Q: What does PBEsol ΔSCF on r2SCAN+rVV10 geometries give for a surface Al atom (bonded to 3 N, and to N of the adsorbate; level with the adsorbate-free surface's top heavy atom) beside reacted SiH3(NiPr2) (split into C6H16NSi (on Al and N) and H (on Al)) on pristine AlN(10-10) (surface coverage 1.08 nm⁻²) (remark: its lab check passed, but had no case like this; other products may be lower)?
A: The ΔBE(Al 2p3/2) vs. the substrate peak is 0.34 eV.

Q: What does PBEsol ΔSCF on r2SCAN+rVV10 geometries give for a surface Al atom (bonded to 3 O, and to F of the adsorbate; 0.2 Å above the adsorbate-free surface's top heavy atom) beside intact adsorbed CH3F on bare (0001) surface of α-Al2O3 (surface coverage 0.73 nm⁻²) (remark: its lab check passed, but had no case like this)?
A: The ΔBE(Al 2p3/2) vs. the substrate peak is 0.33 eV.

Task: estimate the PBEsol ΔSCF on r2SCAN+rVV10 geometries result for an Al atom (in C2H6Al; bonded to 2 C, and to 2 Al of the surface) of the adsorbed product of the step AlHMe2 → AlMe2* + H* on adsorbate-free Al(111) (surface coverage 0.91 nm⁻²) (remark: not checked against measurements; the product may have lower forms).
Answer: core-level Al 2p3/2 binding-energy shift (relative to Al bonded to H and 2 C in gaseous AlHMe2, after adding the adsorbate-free surface's work function) -3.26 eV

Q: What does HSE06 ΔSCF on r2SCAN+rVV10 geometries give for an Al atom (in C4H10AlO; bonded to O and C, and to 2 O of the surface) of the adsorbed product of the step O-H* + AlMe2(OiPr) → O-AlMe(OiPr)* + CH4 on non-crystalline HfO2 carrying 6.7 OH per nm² of surface (surface coverage 0.84 nm⁻²) (remark: not checked against measurements; one small patch, and a learned potential made the glass; the product may have lower forms)?
A: The Al 2p3/2 core-level binding energy shift ΔEB referenced to Al bonded to O and 2 C in the free Al(CH3)2(OiPr) molecule is -1.50 eV.